Simulation summary

When the (110) surface of Mg<sub>2</sub>RhAu (P4/mmm, tetragonal) (11.4 Å film) is calculated with HSE06, the WF is 4.35 eV.
We ran HSE12s+SOC on the (010) surface of BaPtAuBiSb (P2<sub>1</sub>/m, monoclinic) (9.6 Å film) and found that its WF is 3.81 eV.
When the (001) surface of ZrCo<sub>4</sub>P<sub>2</sub> (P4<sub>2</sub>/mnm, tetragonal) (8.7 Å film) is calculated with PBEsol, the WF is 4.59 eV.
When a (0001) thin film of nickel(II) selenide (NiSe) (about 8 Å thick, with Te for the outermost Se) is calculated with LDA, the WF is 4.30 eV.
We ran r2SCAN on the (10-10) surface of Li2BaMg2Si2 (R-3m) (6.5 Å film) and found that its WF is 3.15 eV.
We ran r2SCAN on the (11-20) surface of Ti2NAs (R3m) (9.4 Å film) and found that its WF is 4.22 eV.
When a neutral O vacancy (next to 1 U) in a sheet of UB2O6 (27-atom cell) is calculated with PBEsol (remark: doubtful: the run may have ended in a false, metastable or unconverged electronic or spin state), the WF is 5.31 eV.
When the (110) surface of Mg<sub>2</sub>Rh<sub>3</sub>In (P4/mmm, tetragonal) (4.4 Å film) is calculated with HSE06, the WF is 4.05 eV.
We ran LDA on the (100) surface of Pt4Pd3 (Immm) (6.9 Å film) and found that its WF is 5.09 eV.
We ran HSE06 on the (110) surface of TaAu<sub>5</sub> (P4/mmm, tetragonal) (6.2 Å film) and found that its WF is 4.61 eV.
When a (100) thin film of TiFePt<sub>2</sub> (about 8 Å thick ({110} on the underlying tetragonal axes)) is calculated with PBEsol (remark: doubtful), the WF is 4.73 eV.
When the (10-10) surface of ScPdP (P-62m) (11.3 Å film) is calculated with HSE06, the WF is 2.71 eV.
We ran HISS on the (100) surface of MoMn2B4 (Immm) (6.0 Å film) (remark: doubtful) and found that its WF is 4.91 eV.
When the (100) surface of PtAu (Cmmm, orthorhombic) (8.3 Å film) is calculated with LDA, the WF is 5.29 eV.
We ran PBEsol on a (0001) thin film of cobalt sesquiselenide (Co<sub>2</sub>Se<sub>3</sub>) (about 10 Å thick, with Cr for the outermost Co) (remark: doubtful: the cells may differ in a second way, such as a distortion that only some of them made, so their differences needn't come from the stated change) and found that its WF is 5.17 eV.
When the (010) surface of Ba<sub>2</sub>Pt<sub>2</sub>In (C2/c, monoclinic) (6.2 Å film) is calculated with r²SCAN+SOC, the WF is 2.43 eV.
We ran PBEsol on the (010) surface of Ba3Au4Cu2 (C2/m) (4.6 Å film) and found that its WF is 3.40 eV.
We ran PBEsol on the (110) surface of ZrNiGe half-Heusler (10.3 Å film) and found that its WF is 3.93 eV.
When the (001) surface of ScPd<sub>4</sub>As<sub>2</sub> (P4<sub>2</sub>/mnm, tetragonal) (10.0 Å film) is calculated with PBEsol, the WF is 4.67 eV.
When the (100) surface of ScFeSi (P4/nmm) (7.8 Å film) is calculated with r2SCAN (remark: doubtful), the WF is 4.05 eV.
We ran HSE06 on the (001) surface of K<sub>3</sub>WS<sub>4</sub> (I-43m, cubic) (7.6 Å film) and found that its WF is 3.07 eV.
When the (010) surface of Cr2B (Fddd) (3.6 Å film) is calculated with TASK, the WF is 3.51 eV. As measured, Cr2B (Fddd) has a work function of 2.46 eV (extrapolated to 0 K from linear high-temperature dependence).
When the (10-10) surface of Zr<sub>2</sub>N (P-3m1, trigonal) (5.6 Å film) is calculated with LDA, the WF is 2.61 eV.
We ran HSE06 on the (100) surface of IrAl<sub>3</sub> (P4<sub>2</sub>/mnm, tetragonal) (13.1 Å film) and found that its WF is 4.35 eV.
We ran PBEsol on the (11-20) surface of CoPtNi<sub>5</sub> (R3m, rhombohedral) (6.4 Å film) and found that its WF is 4.79 eV.
When a (001) thin film of NiHfAs<sub>2</sub> (about 13 Å thick (on the ordered crystal's own axes)) is calculated with optB86b-vdW, the WF is 4.84 eV.
When the (100) surface of Cd<sub>4</sub>FeOSe<sub>4</sub> (I-4, tetragonal) (9.1 Å film) is calculated with PBEsol, the WF is 4.72 eV.
When the (100) surface of Ti<sub>3</sub>Au<sub>4</sub>Al (I4/mmm, tetragonal) (11.0 Å film) is calculated with r2SCAN (remark: doubtful), the WF is 4.18 eV.
We ran PBEsol on a (110) thin film of Sr<sub>4</sub>Mg<sub>3</sub>Zn<sub>2</sub> (about 8 Å thick (on the ordered crystal's own axes), with In for the outermost Zn) and found that its WF is 2.87 eV.
We ran SOGGA on the (10-10) surface of Mg<sub>3</sub>RhCu<sub>2</sub>In<sub>3</sub> (P-62m, hexagonal) (19.7 Å film) and found that its WF is 4.10 eV.
We ran LDA on the (100) surface of Nb<sub>2</sub>Mo (I4/mmm, tetragonal) (8.0 Å film) and found that its WF is 4.04 eV.
We ran WC on the (001) surface of CaMgIn (P4/nmm) (16.4 Å film) and found that its WF is 2.03 eV.